Simulation summary

formula  space group  case  theory  result
Al2La2B9  I4/mmm  element: Al  r2SCAN  E_surf for the lowest-energy termination of the most easily formed face 1.08 J/m²; Φ (lowest-energy face, lowest-energy termination) 2.88 eV; Al fraction of the lowest-energy surface in top view 77 %
Ba3ScRuAsO4  P4/nmm  -  r2SCAN+rVV10  E_surf for the lowest-energy termination of the most easily formed face 0.56 J/m²; Φ (lowest-energy face, lowest-energy termination) 1.76 eV
In3Pt2Rb  P4/nmm  -  r2SCAN+rVV10  E_surf for the lowest-energy termination of the most easily formed face 0.21 J/m²; Φ (lowest-energy face, lowest-energy termination) 1.77 eV
Hf2Sc20Ba4Cs2Ge6N17  Immm  -  r2SCAN  E_surf for the lowest-energy termination of the most easily formed face 0.05 J/m²; Φ (lowest-energy face, lowest-energy termination) 1.16 eV
BaThSc2IrGeN  P4/nmm  -  r2SCAN  E_surf for the lowest-energy termination of the most easily formed face 0.21 J/m²; Φ (lowest-energy face, lowest-energy termination) 1.51 eV
Ba2HfNbC2ON  Pmma  -  r2SCAN  E_surf for the lowest-energy termination of the most easily formed face 0.51 J/m²
KPa2ScP4  R-3m  -  r2SCAN  E_surf for the lowest-energy termination of the most easily formed face 0.43 J/m²; Φ (lowest-energy face, lowest-energy termination) 2.80 eV
Sc4NaAs2Te3  P63/mmc  -  r2SCAN  E_surf for the lowest-energy termination of the most easily formed face 0.51 J/m²; Φ (lowest-energy face, lowest-energy termination) 1.61 eV
Sc5Te4Se4  C2/m  -  r2SCAN+rVV10  E_surf for the lowest-energy termination of the most easily formed face 0.13 J/m²; Φ (lowest-energy face, lowest-energy termination) 6.46 eV
Be29La2Si4  P321  element: Si  r2SCAN  E_surf for the lowest-energy termination of the most easily formed face 1.11 J/m²; Φ (lowest-energy face, lowest-energy termination) 4.81 eV; Si fraction of the lowest-energy surface in top view 87 %
KLa2ThSb2Te2  R-3m  -  r2SCAN+rVV10  E_surf for the lowest-energy termination of the most easily formed face 0.50 J/m²
YSr2S3  C2/m  -  r2SCAN+rVV10  E_surf for the lowest-energy termination of the most easily formed face 0.66 J/m²
La3Ni2B2N3  I4/mmm  -  r2SCAN+rVV10  E_surf for the lowest-energy termination of the most easily formed face 1.07 J/m²
AlGe7  P-43m  element: Al  r2SCAN  E_surf for the lowest-energy termination of the most easily formed face 0.89 J/m²; Al fraction of the lowest-energy surface in top view 31 %
Pt12TaMg3  P4/mmm  -  r2SCAN  E_surf for the lowest-energy termination of the most easily formed face 1.64 J/m²; Φ (lowest-energy face, lowest-energy termination) 4.85 eV; Pt fraction of the lowest-energy surface in top view 74 %
HfLuN2  R-3m  -  r2SCAN  E_surf for the lowest-energy termination of the most easily formed face 1.55 J/m²; Φ (lowest-energy face, lowest-energy termination) 1.73 eV
La3ThN4  Pm-3m  -  r2SCAN  E_surf for the lowest-energy termination of the most easily formed face 0.55 J/m²; Φ (lowest-energy face, lowest-energy termination) 1.39 eV
ordered AcTe0.5Se0.5  I41/amd  -  r2SCAN+rVV10  E_surf for the lowest-energy termination of the most easily formed face 0.57 J/m²; Φ (lowest-energy face, lowest-energy termination) 2.57 eV
Sc15As8  P-4m2  -  r2SCAN  E_surf for the lowest-energy termination of the most easily formed face 0.97 J/m²; Φ (lowest-energy face, lowest-energy termination) 4.05 eV
Ni8Sr3CsGe2As6  P4/mmm  -  r2SCAN  E_surf for the lowest-energy termination of the most easily formed face 0.22 J/m²; Φ (lowest-energy face, lowest-energy termination) 2.01 eV
Hf4KRbSb4ON  P2/m  -  r2SCAN  E_surf for the lowest-energy termination of the most easily formed face 0.21 J/m²; Φ (lowest-energy face, lowest-energy termination) 1.97 eV
ThLaB4C2  R-3m  -  r2SCAN  E_surf for the lowest-energy termination of the most easily formed face 0.82 J/m²; Φ (lowest-energy face, lowest-energy termination) 3.28 eV
Th5BaP6  P-3m1  -  r2SCAN  E_surf for the lowest-energy termination of the most easily formed face 0.83 J/m²; Φ (lowest-energy face, lowest-energy termination) 2.82 eV
ThY2RbSb2Te2  R-3m  -  r2SCAN+rVV10  E_surf for the lowest-energy termination of the most easily formed face 0.51 J/m²